Calculated properties

At the DFT (PBEsol) level, CsKTi2O12I2 (space group C2) (+2.4% biaxial strain in the (001) plane) shows a theoretical lowest direct bandgap of 1.869 eV. According to DFT (r2SCAN), SrHfN2O8 (space group P-3) has a median energy of optical excitations of 10.26 eV. At the r2SCAN+SOC level, Hf2AlC MAX phase (space group P63/mmc, no. 194) shows an E_form of -0.80 eV per atom. At the MACE-MPA-0+D3(BJ) (machine-learned potential) level, Au1 Cs1 Se2 (space group P4/mbm, no. 127) (external pressure of 0.5 GPa) shows a V/N of 31.6 A^3/atom. According to vdW-DF-C09, Mg1 O1 Sc2 Sn1 (space group P4/mmm, no. 123) (remark: doubtful: it includes the strain energy of another functional's geometry) has an E_form of -1.27 eV per atom. According to DFT (r2SCAN), Ni1 Sb1 Y1 (space group F-43m, no. 216) (under biaxial strain of +1.6% in the (001) plane, other dimensions fixed) has a mean distance to the closest neighbouring atom of 2.771 Å, a shortest center-to-vertex distance in the Ni coordination polyhedron of 2.771 Å and a longest Ni–neighbour distance in the first coordination sphere of 2.771 Å. At the DFT (PBEsol) level, Hf3Ir (space group Pm-3n) shows a V/N of 18.6 A^3/atom. At the hybrid DFT (HSE06) level, BaSrCu2O8 (space group P1) shows a theoretical E_gap of 2.14 eV. According to PBEsol+SOC, TiMoReSe6 (space group P3m1) has a magnetization M of 0.03 μB/atom. According to OFR2, Mn2 Pd9 Zr1 (space group P4/mmm, no. 123) (uniaxial strain ε = +1.2% along [100]) has an average DOS within approximately ±0.4 eV of the Fermi level of 0.705 states/eV per atom, a degree of spin polarisation around E_F of 4.34 % and a largest atomic spin magnetic moment of 3.952 μB. At the r2SCAN+rVV10 level, C1 Cr4 Ge2 N1 (space group P-3m1, no. 164) (FM ordering) shows a magnetization M of 1.18 μB/atom. At the DFT (r2SCAN) level, O6 Sc1 Y3 (space group R-3, no. 148) (under biaxial strain of +2.25% in the (10-10) plane) shows an elastic strain energy of 11.18 meV/atom and a mean in-plane stress (negative in compression) of 5.745 GPa. At the hybrid DFT (HSE06) level, Ca1 Cd1 Nb4 O12 (space group C2/m, no. 12) (uniaxial strain ε = -1.5% along [010]) shows a V/N of 13.0 A^3/atom. According to DFT (PBEsol), Co2 Ga3 (space group P-4c2, no. 116) (cell parameters taken from Co2Sn3) has an average DOS within approximately ±0.4 eV of the Fermi level of 1.212 states/eV per atom. At the DFT (PBEsol) level, Cl6 Ga1 Y1 (space group Fm-3m, no. 225) shows a shear modulus (VRH average) of 20.57 GPa, a polycrystalline Young's modulus (Hill) of 53.48 GPa, a c11 of 105.2 GPa, a c12 of 14.31 GPa and a c44 of 11.31 GPa. At the vdW-DF-cx level, Ag2 Ge1 O4 Sr1 (space group I222, no. 23) shows an average DOS within approximately ±0.2 eV of the Fermi level of 0.038 states/eV per atom. According to hybrid DFT (HSE06), Bi1 Ni1 V1 (space group P63/mmc, no. 194) (remark: not the ground state; doubtful: it includes the strain energy of another functional's geometry) has an E_form of 0.00 eV per atom. According to PET-OMat-S (machine-learned potential), Al1 As4 In5 P2 (space group P4mm, no. 99) (uniaxial strain ε = +1% along [110]) has a V/N of 22.8 A^3/atom. At the rev-vdW-DF2 level, Nb7 Sn1 (space group I4/mmm, no. 139) shows an average DOS within approximately ±0.2 eV of the Fermi level of 1.184 states/eV per atom. At the GFN1-xTB (tight binding) level, tetradymite-type Bi2Te2Se (space group R-3m) (+0.75% uniaxial strain along [1-100]) shows a V/N of 28.5 A^3/atom. At the r2SCAN+rVV10 level, BiCrCl6 (space group C2) shows a mean distance between the Cl site and its first-shell neighbors of 2.362 Å. According to hybrid DFT (HSE06), Zr6MoCu (space group Pmmm) has an E_form of 0.00 eV per atom. At the LAK level, Ni1 Pt5 (space group Cmmm, no. 65) shows an average DOS within approximately ±0.2 eV of the Fermi level of 1.057 states/eV per atom, a degree of spin polarisation around E_F of -34.42 % and a largest atomic spin magnetic moment of 1.196 μB. According to TPSS, Ag1 P1 S1 (space group Pnma, no. 62) ([010], [100] shear strain component = +3%) has a theoretical lowest direct bandgap of 0.327 eV. At the DFT (r2SCAN) level, Pt1 Ru3 (space group Imm2, no. 44) shows an average DOS within approximately ±0.2 eV of the Fermi level of 1.045 states/eV per atom, a mean magnitude of the group velocity on the Fermi surface of 4.017 10⁵ m/s, a shear modulus (VRH average) of 147.5 GPa, a polycrystalline Young's modulus (Hill) of 384.0 GPa, a ν_H of 0.301 and a longitudinal wave speed c_L in a polycrystal of 5.910 km s⁻¹. According to r2SCAN+D3(BJ), InSbSeTe2 (space group R-3m) (R-3m order with 33% unlike pairs) has a unit-cell edge length a of 4.189 Å, a length of lattice vector c of 59.88 Å, a mass per unit volume of 6.250 g cm⁻³ and a mean distance to the closest neighbouring atom of 2.925 Å. At the MACE-MPA-0 (machine-learned potential) level, Cd1 Hg1 O7 Zn5 (space group R3m, no. 160) shows a V/N of 13.8 A^3/atom. At the hybrid DFT (HSE06) level, Mg2 Se5 Te1 Zn4 (space group Cm, no. 8) (under biaxial strain of +2% in the (100) plane) shows a V/N of 25.8 A^3/atom. According to hybrid DFT (HSE06), As1 Nb2 Ni1 (space group P21/m, no. 11) has a lowest zone-center optical phonon frequency (negative if imaginary) of 101.7 cm⁻¹. According to DFT (r2SCAN), F1 Sc1 Se1 (space group P63mc, no. 186) has a lowest zone-center optical phonon frequency (negative if imaginary) of 68.74 cm⁻¹. According to r2SCAN+D3(BJ), C1 Se1 (space group Pnma, no. 62) has an electron band mass of 1.06 m0. According to DFT (PBEsol), Hf1 O6 V3 (space group R-3, no. 148) (under biaxial strain of -2.4% in the (0001) plane) has a theoretical E_gap of 1.15 eV.